Calculated properties

When a Zn atom (bonded to 4 O; 2.15 Å from the defect) at an O vacancy holding one H (charge -1; as H on metal; the missing O was bonded to 4 Zn; nearest metals Zn at 1.8 Å, Zn at 1.9 Å, Zn at 2.1 Å, Zn at 2.1 Å and Ga at 3.5 Å) in a-In–Ga–Zn–O with cation ratio In:Ga:Zn = 5:1:6 is calculated with r2SCAN (remark: not checked against measurements; a learned potential made the glass; it may ionize in a larger cell; metals trap two of the electrons, and in HSE06 such forms are almost never as stable as charge +1; without the cell's charged background, about 0.2 eV higher per unit of positive charge; with the core hole its sign may differ), the initial-state Zn 1s binding-energy shift (relative to its element's mean in the defect-free film) is 0.15 eV and the initial-state Zn 1s binding-energy shift (relative to the same atom without the defect) is 0.45 eV.
We ran r2SCAN on a Zn atom (bonded to 4 O; 3.17 Å from the defect) at interstitial H (charge +1; as a hydroxyl; nearest metals Zn at 2.4 Å, Zn at 2.5 Å, In at 2.6 Å, In at 2.9 Å and Zn at 2.9 Å) in amorphous In-Zn mixed oxide with a molar In-to-Zn ratio of 1:3 (remark: not checked against measurements; a learned potential made the glass; includes a lasting rearrangement of the glass; without the cell's charged background, about 0.2 eV higher per unit of positive charge; with the core hole its sign may differ) and found that its initial-state Zn 1s binding-energy shift (relative to its element's mean in the defect-free film) is -0.15 eV and its initial-state Zn 1s binding-energy shift (relative to the same atom without the defect) is 0.00 eV.